First-principles data

gas-phase reaction CoHBr → Co + HBr; r²SCAN-D4//PBE0-D3(BJ) (remark: not checked against measurements); reaction enthalpy at 298 K: 228.5 kJ mol⁻¹
exchange reaction Ni(CH2CHCH2)2(g) + AlCl3(g) → Ni(CH2CHCH2)Cl(g) + Al(CH2CHCH2)Cl2(g); PBE0-D3(BJ)//ωB97X-D3(BJ) (remark: not checked against measurements); enthalpy of reaction at 298 K: 110.0 kJ mol⁻¹
gas-phase reaction H2O + cyclo[OSiH2OSiH2OSiH2] → HOSiH2OSiH2OSiH2OH, second reactant: a molecular model of a siloxane ring of three Si; surface modeled: silica; ωB97M-V//ωB97X-D3(BJ) (remark: not checked against measurements); enthalpy of reaction at 298 K: -20.7 kJ mol⁻¹; ΔrG(100 °C, 1 bar): 21.0 kJ mol⁻¹; ΔrG(200 °C, 1 bar): 32.6 kJ mol⁻¹; ΔrG(300 °C, 1 bar): 44.1 kJ mol⁻¹; ΔrG(400 °C, 1 bar): 55.4 kJ mol⁻¹
gas-phase reaction Rh(CH2CHCH2)(CO)2 → Rh(CH2CHCH2)(CO) + CO; ωB97M-V//PBE0-D3(BJ) (remark: not checked against measurements); reaction enthalpy at 298 K: 176.0 kJ mol⁻¹
gas-phase reaction NbI5 → NbI4 + I; rev-vdW-DF2//PBE0-D3(BJ) (remark: not checked against measurements); reaction enthalpy at 298 K: 165.0 kJ mol⁻¹
exchange reaction Al(C2H5)3(g) + Si2H6(g) → AlH(C2H5)2(g) + CH3CH2SiH2SiH3(g); PBE0-D3(BJ)//ωB97X-D3(BJ) (remark: not checked against measurements); enthalpy of reaction at 298 K: -3.5 kJ mol⁻¹
the gas-phase reaction CH2C(NH2)NH2 → CHCNH2 + NH3; ωB97M(2)//PBE0-D3(BJ) (remark: not checked against measurements); reaction enthalpy at 298 K: 160.7 kJ mol⁻¹
gas-phase protolysis Ir(Me-amd)(CO)2 + N2H4 → Ir(NH2NH)(CO)2 + HMe-amd, HMe-amd: N,N'-dimethylacetamidine, Me-amd: N,N'-dimethylacetamidinate; PBE0-D3(BJ)//ωB97X-D3(BJ) (remark: the same calculation in ωB97M-V missed its lab check on transition metals' reaction enthalpies); enthalpy of reaction at 298 K: 57.4 kJ mol⁻¹
the gas-phase ligand exchange HfF4 + Zn(C2H5)2 → Hf(C2H5)F3 + Zn(C2H5)F; ωB97M-V//ωB97X-D3(BJ) (remark: not checked against measurements); enthalpy of reaction at 298 K: 98.9 kJ mol⁻¹; ΔrG(100 °C, 1 bar): 91.7 kJ mol⁻¹; ΔrG(200 °C, 1 bar): 89.9 kJ mol⁻¹; ΔrG(300 °C, 1 bar): 88.1 kJ mol⁻¹; ΔrG(400 °C, 1 bar): 86.3 kJ mol⁻¹
gas-phase reaction Mo(iPr-amd)3 + H2 → MoH(iPr-amd)2 + HiPr-amd, iPr-amd: N,N'-diisopropylacetamidinato; ωB97M-V//PBE0-D3(BJ) (remark: not checked against measurements); reaction enthalpy at 298 K: 176.6 kJ mol⁻¹; Gibbs free energy of reaction at 298 K and 1 bar: 137 kJ mol⁻¹; Gibbs free energy of reaction at 500 K and 1 bar: 110 kJ mol⁻¹; Gibbs free energy of reaction at 700 K and 1 bar: 84 kJ mol⁻¹
gas-phase reaction Al(CH3CH(CH2)CH3)2I → AlH(CH3CH(CH2)CH3)I + CH3C(CH2)CH3; ωB97M(2)//PBE0-D3(BJ) (remark: the same calculation in ωB97M-V missed its lab check); reaction enthalpy at 298 K: 112.6 kJ mol⁻¹
the gas-phase reaction Co(MeCp)2 + HF → Co(MeCp)F + MeCpH; ωB97M(2)//PBE0-D3(BJ) (remark: not checked against measurements; far from the other functionals; a ground state's spin is unsure); reaction enthalpy at 298 K: 200.5 kJ mol⁻¹
gas-phase reaction RhCl(CO)2 + NH3 → Rh(NH2)(CO)2 + HCl; ωB97M(2)//PBE0-D3(BJ) (remark: not checked against measurements); reaction enthalpy at 298 K: 80.3 kJ mol⁻¹
the gas-phase reaction HCl + Si(OH)(OSiH3)3 → H2O + SiCl(OSiH3)3, second reactant: a molecular model of a lone silanol; surface modeled: silica; PW6B95-D3(BJ)//ωB97X-D3(BJ) (remark: not checked against measurements); enthalpy of reaction at 298 K: 12.2 kJ mol⁻¹
gas-phase reaction Al(tBu)3 + NH3 → Al(tBu)2(NH2) + isobutane; CCSD(T)//PBE0-D3(BJ) (remark: not checked against measurements); reaction enthalpy at 298 K: -130.7 kJ mol⁻¹
gas-phase protolysis Ru(C2H5)Cp(CO)2 + HN(CH3)2 → Ru(N(CH3)2)Cp(CO)2 + C2H6; PW6B95-D3(BJ)//ωB97X-D3(BJ) (remark: the same calculation in ωB97M-V missed its lab check on transition metals' reaction enthalpies); enthalpy of reaction at 298 K: 14.4 kJ mol⁻¹
gas-phase protolysis SiH3N(CH3)2 + CH3OH → SiH2(N(CH3)2)(OCH3) + H2; CCSD(T)//ωB97X-D3(BJ); enthalpy of reaction at 298 K: -105.1 kJ mol⁻¹
gas-phase reaction MoH2(EtCp)2 → Mo(EtCp)2 + H2; optB88-vdW//PBE0-D3(BJ) (remark: not checked against measurements); reaction enthalpy at 298 K: 125.0 kJ mol⁻¹
gas-phase reaction AsH2(CF3) → AsH + CHF3; PBE0-D3(BJ) (remark: not checked against measurements); reaction enthalpy at 298 K: 113.6 kJ mol⁻¹; ΔS of reaction at T = 298 K and p = 1 bar: 141 J/(mol K)
the gas-phase ligand exchange MoO2Br2 + AlI3 → MoO2BrI + AlBrI2; PW6B95-D3(BJ)//ωB97X-D3(BJ) (remark: not checked against measurements); enthalpy of reaction at 298 K: -5.7 kJ mol⁻¹
gas-phase reaction MoCl5 + SiH4 → MoHCl4 + SiH3Cl; CCSD(T)//PBE0-D3(BJ) (remark: not checked against measurements); reaction enthalpy at 298 K: -28.2 kJ mol⁻¹
gas-phase reaction HN(CH3)2 → CH3NH + CH3; ωB97M-V//PBE0-D3(BJ); reaction enthalpy at 298 K: 339.7 kJ mol⁻¹
the gas-phase addition MoOCl3 + CH3OH → Mo(CH3O)(OH)Cl3; ωB97M-V//ωB97X-D3(BJ) (remark: not checked against measurements); enthalpy of reaction at 298 K: -29.2 kJ mol⁻¹; ΔrG(100 °C, 1 bar): 34.4 kJ mol⁻¹; ΔrG(200 °C, 1 bar): 51.5 kJ mol⁻¹; ΔrG(300 °C, 1 bar): 68.4 kJ mol⁻¹; ΔrG(400 °C, 1 bar): 85.0 kJ mol⁻¹
gas-phase reaction BF3 + H2S → BF2(SH) + HF; CCSD(T)//PBE0-D3(BJ) (remark: not checked against measurements); reaction enthalpy at 298 K: 81.8 kJ mol⁻¹
exchange reaction HfI4(g) + Si2H6(g) → HfHI3(g) + SiH3SiH2I(g); PBE0-D3(BJ)//ωB97X-D3(BJ) (remark: not checked against measurements); enthalpy of reaction at 298 K: 110.8 kJ mol⁻¹
the gas-phase reaction Sn(OtBu)4 + H2O → Sn(OH)(OtBu)3 + tBuOH; r²SCAN-D4//PBE0-D3(BJ) (remark: not checked against measurements); reaction enthalpy at 298 K: 8.6 kJ mol⁻¹
the gas-phase reaction Al(N(CH3)2)2(hfac) → Al(N(CH3)2)2 + hfac, hfac: hexafluoroacetylacetonate; r²SCAN-D4//PBE0-D3(BJ) (remark: not checked against measurements); reaction enthalpy at 298 K: 559.3 kJ mol⁻¹
gas-phase reaction ZnCl(OtBu) → ZnCl(OH) + Me2C=CH2; ωB97M(2)//PBE0-D3(BJ) (remark: not checked against measurements); reaction enthalpy at 298 K: 63.9 kJ mol⁻¹
exchange reaction SiCl4(g) + AlI3(g) → SiCl3I(g) + AlClI2(g); ωB97M-V//ωB97X-D3(BJ) (remark: not checked against measurements); enthalpy of reaction at 298 K: 9.9 kJ mol⁻¹; ΔrG(100 °C, 1 bar): 0.8 kJ mol⁻¹; ΔrG(200 °C, 1 bar): -1.7 kJ mol⁻¹; ΔrG(300 °C, 1 bar): -4.3 kJ mol⁻¹; ΔrG(400 °C, 1 bar): -6.9 kJ mol⁻¹
gas-phase reaction AlH2(hfac) → AlH(hfac) + H, hfac: hexafluoroacetylacetonate; CCSD(T)//PBE0-D3(BJ) (remark: not checked against measurements); reaction enthalpy at 298 K: 265.9 kJ mol⁻¹
gas-phase reaction HfMe4 + H2O → HfMe3(OH) + CH4; CCSD(T)//PBE0-D3(BJ) (remark: not checked against measurements); reaction enthalpy at 298 K: -198.1 kJ mol⁻¹
exchange reaction MoF6(g) + SiCl4(g) → MoClF5(g) + SiCl3F(g); CCSD(T)//ωB97X-D3(BJ) (remark: not checked against measurements); enthalpy of reaction at 298 K: -29.7 kJ mol⁻¹